Computed values

When alpha-quartz SiO2 [P3121] is calculated with DFT-PBEsol, the theoretical Eg is 5.70 eV. Experiment gives it a band gap of 9.0 eV (quartz, approximate).